Calculated properties

Pa2CrCdO8 (No. 82) | r2SCAN | chromium site moment 1.53 μB
AlSr3Ge2 (No. 62) | r2SCAN | average net Bader charge per Sr atom 1.30 e | average net Bader charge per Al atom 0.57 e | average net Bader charge per Ge atom -2.23 e
AlTaZrC (No. 187) | r2SCAN | reflectance dip wavelength 400 nm | reflectance at the dip 41 %
cotunnite-type barium dihydride | r2SCAN shifted to the HSE06 gap | photon energy at which the direct absorption coefficient reaches 1 μm⁻¹ 4.43 eV | theoretical excess of the optical onset over the energy gap 0.60 eV | photon energy at which the direct absorption coefficient reaches 10 μm⁻¹ 4.51 eV | absorption coefficient at 589 nm from direct transitions 0.00 per μm | ideal solar cell efficiency for a 0.5 μm thick absorber with direct absorption only 0.0 %